crystal, symmetry, case, theory, remark, result
Na2AgTlF6, R3, P = 2.5 GPa, DFT (PBEsol), doubtful, hole mass (harmonic mean over directions) 6.782 m_e
4H-germanium carbide, -, -4.5% uniaxial strain parallel to [0001], GFN1-xTB (tight binding), -, "hole mass (harmonic mean over directions) 0.547 m_e; energy relative to the unstrained cell 27.96 meV/atom; uniaxial stress, positive in tension -16.27 GPa"
cinnabar (HgS), P3221, -, rev-vdW-DF2, -, hole mass (harmonic mean over directions) 1.158 m_e
oxygen, Cmme, -, TASK, doubtful, hole mass (harmonic mean over directions) 2.491 m_e
ordered In0.5Al1.5S0.5Te2.5, Cm, -, rVV10, -, hole mass (harmonic mean over directions) 0.402 m_e; shear modulus (Hill average) 13.88 GPa; Young's modulus (Hill average) 35.20 GPa; Poisson's ratio (Hill average) 0.268; longitudinal speed of sound in a polycrystal 3.080 km/s
CBrAs, R3m, under biaxial strain of -1% in the (0001) plane, rVV10, -, "hole mass (harmonic mean over directions) 0.877 m_e; energy relative to the unstrained cell 0.406 meV/atom; mean in-plane stress, positive in tension -0.236 GPa"
Rb2K2CdBi2, R-3m, -, DFT (PBEsol), -, hole mass (harmonic mean over directions) 1.181 m_e
magnesium indium telluride, Ama2, -, revTPSS, -, hole mass (harmonic mean over directions) 0.474 m_e
ZrGeO4, I41/amd, -, SCAN+rVV10, -, hole mass (harmonic mean over directions) 2.526 m_e
CsCu2P, I4_1/amd, -, SOGGA11, doubtful, hole mass (harmonic mean over directions) 0.970 m_e
ordered Sc0.625Ga0.375N, Cmmm, -, mBEEF, -, hole mass (harmonic mean over directions) 0.365 m_e
BiAs7O12, P1, -, PBEsol+D3, doubtful, hole mass (harmonic mean over directions) 2.382 m_e
lithium carbodiimide, I4/mmm, under biaxial strain of +1% in the (001) plane, DFT (r2SCAN), -, "hole mass (harmonic mean over directions) 1.162 m_e; energy relative to the unstrained cell 0.501 meV/atom; mean in-plane stress, positive in tension 0.716 GPa"
Mg2Pb3S3Se2, R-3m, -, LDA (VWN)+SOC, -, hole mass (harmonic mean over directions) 0.199 m_e
C6H6GaIO2, P-1, -, rVV10, doubtful, hole mass (harmonic mean over directions) 3.146 m_e
InGaAl3P5, R3m, +2.4% biaxial strain in the (0001) plane, DFT (r2SCAN), -, "hole mass (harmonic mean over directions) 0.346 m_e; energy relative to the unstrained cell 13.77 meV/atom; mean in-plane stress, positive in tension 4.167 GPa"
MgCdZn2O4, R3m, -, DFT (PBEsol), -, hole mass (harmonic mean over directions) 0.414 m_e; shear modulus (Hill average) 31.97 GPa; Young's modulus (Hill average) 88.32 GPa; elastic constant C11 174.9 GPa; elastic constant C12 95.09 GPa
Na2AlH5, P4/mmm, under biaxial strain of +2.4% in the (110) plane, DFT-LDA, -, "hole mass (harmonic mean over directions) 0.818 m_e; median energy of the optical transitions 6.528 eV; energy relative to the unstrained cell 1.844 meV/atom; mean in-plane stress, positive in tension 1.300 GPa"
ordered Hf0.5Zr0.5SiC2, P3m1, -, DFT (r2SCAN), -, hole mass (harmonic mean over directions) 1.960 m_e; median energy of the optical transitions 4.157 eV
ordered Cs0.5K0.5AuCl4, C2, strained +4.5% in shear between [010] and [001], DFT (r2SCAN), doubtful, hole mass (harmonic mean over directions) 6.113 m_e
gamma-TeO2, P212121, +4.5% shear strain between [010] and [100], GLLB-SC, -, hole mass (harmonic mean over directions) 3.720 m_e
BAlN2, Pca21, +1.5% biaxial strain in the (001) plane, DFT-LDA, -, hole mass (harmonic mean over directions) 0.671 m_e
CdAl4SbAs3Se, Pm, +0.75% biaxial strain in the (100) plane, mBEEF, -, hole mass (harmonic mean over directions) 0.325 m_e
SrPtBr6, R-3m, -, optB88-vdW, -, hole mass (harmonic mean over directions) 1.817 m_e